First-principles data

Compound & Symmetry & Theory & ΔH$_f$ [eV per atom] \\
\hline
Y3NbO7 & Cmmm & r2SCAN meta-GGA & -3.66 \\